Computed values

the reaction CHCHCCH* → CHCCHC* + H* on Ir(100) was studied in harmonic transition-state theory on optB88-vdW//rev-vdW-DF2 (remark: the same calculation in rev-vdW-DF2 missed its lab check on barriers), where its 200 °C forward rate constant, log10(k/s⁻¹) equals 4.7, its 300 °C forward rate constant, log10(k/s⁻¹) equals 6.2, its 400 °C forward rate constant, log10(k/s⁻¹) equals 7.3 and its log10 of the reverse rate constant in s⁻¹ at 300 °C, per site at unit coverages equals 7.1.
splitting of chemisorbed CHCHCHCHCH into adsorbed CHCHCHCHC and a hydrogen adatom on Si-terminated Mo5Si3(110) was studied in harmonic transition-state theory on RPBE//rev-vdW-DF2, where its 200 °C forward rate constant, log10(k/s⁻¹) equals 5.4, its 300 °C forward rate constant, log10(k/s⁻¹) equals 6.8, its 400 °C forward rate constant, log10(k/s⁻¹) equals 7.8 and its log10 of the reverse rate constant in s⁻¹ at 300 °C, per site at unit coverages equals 4.6.
the elementary step CH2CNH* → CH2CN* + H* at the Hf/N-terminated (100) surface of HfN was studied in harmonic transition-state theory on rev-vdW-DF2 (remark: this method missed its lab check on barriers), where its 200 °C forward rate constant, log10(k/s⁻¹) equals 3.3, its 300 °C forward rate constant, log10(k/s⁻¹) equals 5.1, its 400 °C forward rate constant, log10(k/s⁻¹) equals 6.4, its log10 of the reverse rate constant in s⁻¹ at 300 °C, per site at unit coverages equals -1.1 and its log₁₀ of the surface reaction probability per collision from the gas phase at 300 °C equals 0.0.
Within harmonic transition-state theory on optB88-vdW//rev-vdW-DF2, HCOOH* to HCO* + OH* conversion on a chd-precovered Ru(10-15) surface (1.2 chd per nm²) (1.69 nm² cell, chd: 1,3-cyclohexadiene) (remark: the same calculation in rev-vdW-DF2 missed its lab check on clean surfaces' barriers) is found to have a 200 °C forward rate constant, log10(k/s⁻¹) of 9.3, a 300 °C forward rate constant, log10(k/s⁻¹) of 10.0, a 400 °C forward rate constant, log10(k/s⁻¹) of 10.5 and a log10 of the reverse rate constant in s⁻¹ at 300 °C, per site at unit coverages of 3.7.
Within harmonic transition-state theory on r2SCAN+rVV10//rev-vdW-DF2, Si3H8* → SiH3SiH2SiH2* + H* on the Si-terminated NiSi2(111) surface with 1.7 PF3/nm² preadsorbed (simulation cell of 1.15 nm² in the surface plane) (remark: the same calculation in rev-vdW-DF2 missed its lab check on clean surfaces' barriers; only an estimate, as no saddle converged) is found to have a 200 °C forward rate constant, log10(k/s⁻¹) of 5.8, a 300 °C forward rate constant, log10(k/s⁻¹) of 6.9, a 400 °C forward rate constant, log10(k/s⁻¹) of 7.7 and a log10 of the unblocked reaction probability per gas-surface encounter at 300 °C (no blocking by the layer) of -4.9.
the surface reaction SiBrN(CH3)2_ads → SiN(CH3)2_ads + Br_ads on tetragonal MoSi2(110) terminated by both Mo and Si atoms was studied in harmonic transition-state theory on optB88-vdW//rev-vdW-DF2 (remark: the same calculation in rev-vdW-DF2 missed its lab check on barriers; the saddle has no imaginary mode on a rigid slab), where its 200 °C forward rate constant, log10(k/s⁻¹) equals 10.7, its 300 °C forward rate constant, log10(k/s⁻¹) equals 11.3, its 400 °C forward rate constant, log10(k/s⁻¹) equals 11.7 and its log10 of the reverse rate constant in s⁻¹ at 300 °C, per site at unit coverages equals 9.3.
the reaction CH3CH2I* → CH3CHI* + H* on Rh(111) precovered with 1.9 (MeCp) per nm² (1.57 nm² cell) was studied in harmonic transition-state theory on r2SCAN+rVV10//rev-vdW-DF2 (remark: the same calculation in rev-vdW-DF2 missed its lab check on clean surfaces' barriers; only an estimate, as no saddle converged; the slab's lower magnetic state isn't used; further bonds break past the saddle), where its 200 °C forward rate constant, log10(k/s⁻¹) equals 8.4, its 300 °C forward rate constant, log10(k/s⁻¹) equals 9.0 and its 400 °C forward rate constant, log10(k/s⁻¹) equals 9.5.
the reaction H2O* + I* → HI* + OH* on Co/Si-terminated CoSi2(110) was studied in harmonic transition-state theory on r2SCAN+rVV10//rev-vdW-DF2 (remark: the same calculation in rev-vdW-DF2 missed its lab check on barriers), where its 200 °C forward rate constant per site at unit coverages, log10(k/s⁻¹) equals 5.0, its 300 °C forward rate constant per site at unit coverages, log10(k/s⁻¹) equals 6.1, its 400 °C forward rate constant per site at unit coverages, log10(k/s⁻¹) equals 6.9 and its log10 of the reverse rate constant in s⁻¹ at 300 °C, per site at unit coverages equals 11.2.
Within harmonic transition-state theory on r2SCAN+rVV10//rev-vdW-DF2, the reaction Mo((CH3)3CN)2Cl2* → Mo(CH3C(CH2)(CH3)N)((CH3)3CN)Cl2* + H* on Mo(110) precovered with 11.4 H per nm² (simulation cell of 1.75 nm² in the surface plane) (remark: the same calculation in rev-vdW-DF2 missed its lab check on clean surfaces' barriers; may be too fast, as any rise to the separated fragments isn't counted) is found to have a 200 °C forward rate constant, log10(k/s⁻¹) of 5.1, a 300 °C forward rate constant, log10(k/s⁻¹) of 6.4, a 400 °C forward rate constant, log10(k/s⁻¹) of 7.4 and a log10 of the unblocked reaction probability per gas-surface encounter at 300 °C (no blocking by the layer) of 0.0.
the reaction Ni(dmap)2* → Ni(dmap)* + dmap* on Ni/Si-terminated NiSi(111) precovered with 13.0 Si per nm² (1.54 nm² cell, dmap: 1-dimethylamino-2-propoxide) was studied in harmonic transition-state theory on rev-vdW-DF2 (remark: this method missed its lab check on clean surfaces' barriers; the search may have missed a lower arrangement of the layer), where its 200 °C forward rate constant, log10(k/s⁻¹) equals 11.8, its 300 °C forward rate constant, log10(k/s⁻¹) equals 12.0, its 400 °C forward rate constant, log10(k/s⁻¹) equals 12.1 and its log₁₀ of the surface reaction probability per collision from the gas phase at 300 °C equals 0.0.
Within harmonic transition-state theory on optB88-vdW//rev-vdW-DF2, CH3NCCH* → CH2NCCH* + H* on Al/Cu-terminated θ-CuAl2(101) (remark: the same calculation in rev-vdW-DF2 missed its lab check on barriers) is found to have a 200 °C forward rate constant, log10(k/s⁻¹) of 1.9, a 300 °C forward rate constant, log10(k/s⁻¹) of 3.8, a 400 °C forward rate constant, log10(k/s⁻¹) of 5.2 and a log10 of the reverse rate constant in s⁻¹ at 300 °C, per site at unit coverages of 7.7.
Within harmonic transition-state theory on r2SCAN+rVV10//rev-vdW-DF2, the reaction Ni(EtCp)2* → Ni(cyclo[C(CHCH3)CHCHCHCH])(EtCp)* + H* on Al/Ni-terminated NiAl(110) precovered with 1.8 CH3CH(CH2)CH3 per nm² (simulation cell of 1.64 nm² in the surface plane) (remark: the same calculation in rev-vdW-DF2 missed its lab check on clean surfaces' barriers; may be too fast, as any rise to the separated fragments isn't counted) is found to have a 200 °C forward rate constant, log10(k/s⁻¹) of 5.8, a 300 °C forward rate constant, log10(k/s⁻¹) of 7.1 and a 400 °C forward rate constant, log10(k/s⁻¹) of 8.0.
Al(C2H5)3Br(ads) → Al(C2H5)3(ads) + Br(ads) on Al-terminated D023-ZrAl3(110) was studied in harmonic transition-state theory on r2SCAN+rVV10//rev-vdW-DF2 (remark: the same calculation in rev-vdW-DF2 missed its lab check on barriers), where its 200 °C forward rate constant, log10(k/s⁻¹) equals 7.8, its 300 °C forward rate constant, log10(k/s⁻¹) equals 8.7, its 400 °C forward rate constant, log10(k/s⁻¹) equals 9.4 and its log10 of the reverse rate constant in s⁻¹ at 300 °C, per site at unit coverages equals 3.7.
splitting of chemisorbed CH3CH2CH2C into adsorbed CH3CH2CHC and a hydrogen adatom on Al-terminated Ni2Al3(10-11) was studied in harmonic transition-state theory on optB88-vdW//rev-vdW-DF2 (remark: the same calculation in rev-vdW-DF2 missed its lab check on barriers), where its 200 °C forward rate constant, log10(k/s⁻¹) equals 3.1, its 300 °C forward rate constant, log10(k/s⁻¹) equals 4.8, its 400 °C forward rate constant, log10(k/s⁻¹) equals 6.1 and its log10 of the reverse rate constant in s⁻¹ at 300 °C, per site at unit coverages equals 5.7.
Within harmonic transition-state theory on r2SCAN+rVV10//rev-vdW-DF2, the reaction SiCl4* → SiCl3* + Cl* on Ni-terminated δ-Ni2Si(100) (axes b < a < c) precovered with 2.9 CH2CHCH2 per nm² (1.05 nm² cell) (remark: the same calculation in rev-vdW-DF2 missed its lab check on clean surfaces' barriers; the layer rearranges into a higher form than its reference, and a lower one may exist; may be too fast, as any rise to the separated fragments isn't counted) is found to have a 200 °C forward rate constant, log10(k/s⁻¹) of 2.0, a 300 °C forward rate constant, log10(k/s⁻¹) of 3.7, a 400 °C forward rate constant, log10(k/s⁻¹) of 4.9 and a log10 of the unblocked reaction probability per gas-surface encounter at 300 °C (no blocking by the layer) of -7.9.
the reaction SiH3CH3* → CH3* + SiH3* on Co/Si-terminated CoSi(100) precovered with 2.6 acac per nm² (1.56 nm² cell, acac: acetylacetonate) was studied in harmonic transition-state theory on optB88-vdW//rev-vdW-DF2 (remark: the same calculation in rev-vdW-DF2 missed its lab check on clean surfaces' barriers; no saddle, and the path may rise further), where its 200 °C forward rate constant, log10(k/s⁻¹) equals -3.0, its 300 °C forward rate constant, log10(k/s⁻¹) equals -0.7, its 400 °C forward rate constant, log10(k/s⁻¹) equals 0.9, its log10 of the reverse rate constant in s⁻¹ at 300 °C, per site at unit coverages equals 8.6 and its log10 of the unblocked reaction probability per gas-surface encounter at 300 °C (no blocking by the layer) equals -12.0.
Within harmonic transition-state theory on RPBE//rev-vdW-DF2, the reaction SiF4* → SiF3* + F* on Si-terminated ZrSi2(021) (axes c < a < b) (remark: DFT didn't follow the whole path) is found to have a 200 °C forward rate constant, log10(k/s⁻¹) of 5.4, a 300 °C forward rate constant, log10(k/s⁻¹) of 6.5, a 400 °C forward rate constant, log10(k/s⁻¹) of 7.2, a log10 of the reverse rate constant in s⁻¹ at 300 °C, per site at unit coverages of 3.5 and a log₁₀ of the surface reaction probability per collision from the gas phase at 300 °C of -9.3.
Within harmonic transition-state theory on optB88-vdW//rev-vdW-DF2, the reaction SiH2Cl2* → SiHCl2* + H* on Si-terminated C54-TiSi2(111) precovered with 1.7 C6H6 per nm² (1.82 nm² cell) (remark: the same calculation in rev-vdW-DF2 missed its lab check on clean surfaces' barriers; it may split as it lands) is found to have a 200 °C forward rate constant, log10(k/s⁻¹) of 12.6, a 300 °C forward rate constant, log10(k/s⁻¹) of 12.7 and a 400 °C forward rate constant, log10(k/s⁻¹) of 12.7.
Br loss from MoBr4* to give MoBr3* and Br* on the Si-terminated (110) facet of Mo3Si already carrying 14.8 H adatoms per nm² (simulation cell of 1.35 nm² in the surface plane) was studied in harmonic transition-state theory on optB88-vdW//rev-vdW-DF2 (remark: the same calculation in rev-vdW-DF2 missed its lab check on clean surfaces' barriers; the layer rearranges into a higher form than its reference, and a lower one may exist; an adsorbed state may be short-lived; may be too fast, as any rise to the separated fragments isn't counted), where its 200 °C forward rate constant, log10(k/s⁻¹) equals 9.0, its 300 °C forward rate constant, log10(k/s⁻¹) equals 9.7 and its 400 °C forward rate constant, log10(k/s⁻¹) equals 10.1.
Within harmonic transition-state theory on rev-vdW-DF2, Al(C2H5)2* + Ti(CH3)Cl3* -> Al(C2H5)2Cl* + Ti(CH3)Cl2* on Al-terminated Al3Ti (110) (remark: this method missed its lab check on barriers; further bonds break past the saddle) is found to have a 200 °C forward rate constant per site at unit coverages, log10(k/s⁻¹) of 6.8, a 300 °C forward rate constant per site at unit coverages, log10(k/s⁻¹) of 7.8, a 400 °C forward rate constant per site at unit coverages, log10(k/s⁻¹) of 8.5 and a log10 of the reverse rate constant in s⁻¹ at 300 °C, per site at unit coverages of 10.6.
the reaction SiH4* → SiH3* + H* on Si-terminated IrSi(011) (axes b < a < c) precovered with 8.9 Cl per nm² (simulation cell of 1.57 nm² in the surface plane) was studied in harmonic transition-state theory on RPBE//rev-vdW-DF2, where its 200 °C forward rate constant, log10(k/s⁻¹) equals -2.5, its 300 °C forward rate constant, log10(k/s⁻¹) equals -0.4, its 400 °C forward rate constant, log10(k/s⁻¹) equals 1.1 and its log10 of the reverse rate constant in s⁻¹ at 300 °C, per site at unit coverages equals -2.8.
Within harmonic transition-state theory on optB88-vdW//rev-vdW-DF2, the reaction (Cp)* → CHCHCHCHCH* on Al/Ru-terminated RuAl(110) (remark: the same calculation in rev-vdW-DF2 missed its lab check on barriers) is found to have a 200 °C forward rate constant, log10(k/s⁻¹) of 4.0, a 300 °C forward rate constant, log10(k/s⁻¹) of 5.6, a 400 °C forward rate constant, log10(k/s⁻¹) of 6.7 and a log10(k_rev/s⁻¹) at 300 °C of 7.4.
HCl* + O* → OH* + Cl* on the mixed silicon–titanium-terminated (0001) surface of Ti5Si3 was studied in harmonic transition-state theory on rev-vdW-DF2 (remark: this method missed its lab check on barriers; the program warned about an electronic state; an adsorbed atom has sunk below the surface), where its 200 °C forward rate constant per site at unit coverages, log10(k/s⁻¹) equals 9.1, its 300 °C forward rate constant per site at unit coverages, log10(k/s⁻¹) equals 9.6 and its 400 °C forward rate constant per site at unit coverages, log10(k/s⁻¹) equals 10.0.
Within harmonic transition-state theory on rev-vdW-DF2, the reaction CH4* → CH3* + H* on Al-terminated Al3Ta(110) precovered with 8.6 CH3 per nm² (1.4 nm² cell) (remark: this method missed its lab check on clean surfaces' barriers; the layer has a lower arrangement that the search missed; the layer rearranges into a higher form than its reference, and a lower one may exist) is found to have a 200 °C forward rate constant, log10(k/s⁻¹) of -15.5, a 300 °C forward rate constant, log10(k/s⁻¹) of -11.1, a 400 °C forward rate constant, log10(k/s⁻¹) of -8.1 and a log10 of the unblocked reaction probability per gas-surface encounter at 300 °C (no blocking by the layer) of -22.6.